DFT results

We ran PET-OMat-S (machine-learned potential) on a (111)-oriented surface of L12 Pd3V (8.9 Å slab) and found that its surface energy is 1.46 J/m².

When a (010)-oriented surface of monoclinic Ag2Ba4N in P21/m (3.8 Å slab) is calculated with r2SCAN meta-GGA (remark: doubtful: the cells may differ in a second way, such as a distortion that only some of them made, so their differences needn't come from the stated change), the surface energy is 0.35 J/m².

We ran DFT (PBEsol) on a (001)-oriented surface of orthorhombic In2IrLa in Cmcm (16.3 Å slab) and found that its surface energy is 1.19 J/m².

We ran r2SCAN+SOC on the (110) surface of Zr5Se4 in I4/m (7.3 Å film) (remark: doubtful: it includes the strain energy of another functional's geometry) and found that its surface energy is 0.54 J/m².